Computed values

## güggenite (Cu2MgO3)
r2SCAN shifted to the HSE06 gap results
direct absorption edge (α = 1 μm⁻¹): 3.66 eV
calculated excess of the optical onset over the energy gap: 0.08 eV
direct absorption edge (α = 10 μm⁻¹): 3.67 eV
direct absorption coefficient at 589 nm: 0.00 per μm
η_max of an ideal 0.5 μm thick solar cell (direct transitions only): 0.7 %

## FH3O4S in #62
r2SCAN+rVV10 shifted to the HSE06 gap results
direct absorption edge (α = 1 μm⁻¹): 9.03 eV
calculated excess of the optical onset over the energy gap: 1.27 eV
direct absorption edge (α = 10 μm⁻¹): 10.09 eV
direct absorption coefficient at 589 nm: 0.00 per μm
η_max of an ideal 0.5 μm thick solar cell (direct transitions only): 0.0 %

## C7H3N2O6Rb in C2/c
r2SCAN+rVV10 shifted to the HSE06 gap results
direct absorption edge (α = 1 μm⁻¹): 3.65 eV
calculated excess of the optical onset over the energy gap: 0.38 eV
direct absorption edge (α = 10 μm⁻¹): 4.63 eV
direct absorption coefficient at 589 nm: 0.00 per μm
η_max of an ideal 0.5 μm thick solar cell (direct transitions only): 1.1 %

## (C2H6OS)(CH2Cl2) in #2
r2SCAN+rVV10 shifted to the HSE06 gap results
direct absorption edge (α = 1 μm⁻¹): 5.60 eV
calculated excess of the optical onset over the energy gap: 0.36 eV
direct absorption edge (α = 10 μm⁻¹): 6.69 eV
direct absorption coefficient at 589 nm: 0.00 per μm
η_max of an ideal 0.5 μm thick solar cell (direct transitions only): 0.0 %